DFT results

Calculations on RbIO3 [R3m] with r2SCAN, with polar phonons by Feynman's polaron yield an effective mass of the large electron polaron of 1.094 m_0 and a Fröhlich polaron mass for holes of 3.201 m_0.